- Ga4NP2Sb [R3m]: HSE06 atomic volume 20 Å^3/atom
- tetragonal Y<sub>4</sub>SbS<sub>3</sub> [I4/mmm]: r2SCAN+SOC atomic volume 23 Å^3/atom